Computed values

Crystal, Space group, System, Functional, Remark, Result
intermetallic MgAg2Cu, I4/mmm, +2.4% biaxial strain in the (110) plane, HSE, -, "density of states within about 0.2 eV of the Fermi level 0.253 states/eV per atom; mean Fermi velocity 14.50 10⁵ m/s; mean in-plane stress, positive in tension 3.230 GPa"
L12 TiPd3, -, -, OFR2, "doubtful: the average over energy may be far from the value at the Fermi level itself, and can even change the other way", density of states within about 0.2 eV of the Fermi level 0.491 states/eV per atom
HfRuIrSi2, I-4m2, -, GGA-PBEsol, -, density of states within about 0.2 eV of the Fermi level 0.382 states/eV per atom; shear modulus (Hill average) 96.87 GPa; Young's modulus (Hill average) 253.6 GPa; elastic constant C11 343.5 GPa; elastic constant C12 168.8 GPa; elastic constant C13 144.7 GPa
SrIn2H2, P-3m1, -, DFT-LDA, -, density of states within about 0.2 eV of the Fermi level 0.054 states/eV per atom; shear modulus (Hill average) 32.26 GPa; Young's modulus (Hill average) 78.11 GPa; elastic constant C11 113.0 GPa; elastic constant C12 41.26 GPa; elastic constant C13 20.76 GPa
intermetallic TiOsGa2, F-43m, -, PBEsol+SOC, -, density of states within about 0.2 eV of the Fermi level 0.175 states/eV per atom; mean Fermi velocity 2.376 10⁵ m/s
intermetallic MnPt3Ga2, P-3m1, -, r2SCAN+rVV10, not the ground state, density of states within about 0.2 eV of the Fermi level 0.351 states/eV per atom; spin polarisation near the Fermi level 3.08 %; largest spin moment on one atom 4.182 μB
AgNi2VS4, P-42m, -1.2% uniaxial strain along [110], optB86b-vdW, -, density of states within about 0.2 eV of the Fermi level 0.795 states/eV per atom; spin polarisation near the Fermi level -50.64 %; largest spin moment on one atom 0.532 μB
Pt3Ni3Ge2Si, P-62m, -, HSE, -, density of states within about 0.2 eV of the Fermi level 0.209 states/eV per atom